Computed values

Crystal & Symmetry & System & Theory & Remark & Result \\
\hline
monoclinic ZrO2 & - & Al_Zr–C_O pair, C1-symmetric defect at the 3-fold O site, q = +3 & HSE06 at r2SCAN's lattice & - & average distance between the defect C atom and 2 neighboring O atoms 1.281 Å; average distance between the defect Al atom and 2 neighboring O atoms 1.841 Å \\
monoclinic HfO2 & P21/c & C on O's site next to Lu on Hf's site, charge +3, at a 3-fold site of O, C1 symmetry & HSE06 at r2SCAN's lattice & the structure may be metastable in r2SCAN & average distance between the defect C atom and 2 neighboring O atoms 1.308 Å \\